Calculated properties

| Formula | Method | Energy referenced to the starting point [eV] |
|---|---|---|
| Si: silicon with 1 P added and 3 Si removed, in charge state +1, structure b8f67a | PBEsol | -0.85 |